Calculated properties

| Crystal | Case | Theory | Remark | Areal density of contacts from the film's Sc to the electrode's Ru [per nm²] | Shortest length of contacts from the film's Sc to the electrode's Ru [Å] | Mean length of contacts from the film's Sc to the electrode's Ru [Å] |
|---|---|---|---|---|---|---|
| a shorted capacitor of wurtzite Al0.67Sc0.33N (0001) between Pt(111) electrodes | 8 cation planes thick, ordered alloy with zigzag chains of the rarer cation, fcc Pt strained to fit the film, abrupt single-domain model, with Ru in place of the metal of the electrode's first plane at its top interface, polarized toward the top interface, at the interface that the polarization points toward | r2SCAN+rVV10 | not checked against measurements | 14.5 | 2.63 | 3.21 |